Calculated properties

At the r²SCAN level, Pt3Cu12Au (P4/mmm) shows an average volume per atom of 13 Å³ per atom.

According to r²SCAN, Zn2MgBaF8 (P-1, no. 2) has an average volume per atom of 14 Å³ per atom.

According to r2SCAN+rVV10, K4N2Br3 (C2/c, no. 15) has an average volume per atom of 31 Å³ per atom.

According to r²SCAN, AgTi3C (Cmcm, no. 63) has an average volume per atom of 15 Å³ per atom.

At the r²SCAN level, RhRuCaB2 (I-4m2, no. 119) shows an average volume per atom of 15 Å³ per atom.

According to r²SCAN, Zr6InBi (Amm2) has an average volume per atom of 23 Å³ per atom.

According to r²SCAN, AuPt6V (P4/mmm, no. 123) has an average volume per atom of 15 Å³ per atom.

At the r²SCAN level, Y2Cu3InGa4 (P-4m2) shows an average volume per atom of 18 Å³ per atom.

According to r²SCAN, V2InNa3O8 (C2/m, no. 12) has an average volume per atom of 13 Å³ per atom.

At the r²SCAN level, NpSc2Na3Se6 (C2/m, no. 12) shows an average volume per atom of 24 Å³ per atom.

According to r²SCAN, Au3AgPd4 (P2/m, no. 10) has an average volume per atom of 16 Å³ per atom.

At the r2SCAN+U level, TiCu3O4 (Pnnm, no. 58) shows an average volume per atom of 12 Å³ per atom.

At the r²SCAN level, FeMg2Sc6 (Amm2, no. 38) shows an average volume per atom of 23 Å³ per atom.

According to r²SCAN, CaSi23 (Pm-3n, no. 223) has an average volume per atom of 22 Å³ per atom.

At the r²SCAN level, Co11Gd3B4 (P6/mmm, no. 191) shows an average volume per atom of 12 Å³ per atom.

According to r²SCAN, ZrCrAl (Imma) has an average volume per atom of 18 Å³ per atom.